Simulation summary

## TaSbRh6 [P4/mmm], 1 + 1 superlattice
DFT (PBEsol) results
θ$_D$ from the mean sound velocity: 434.7 K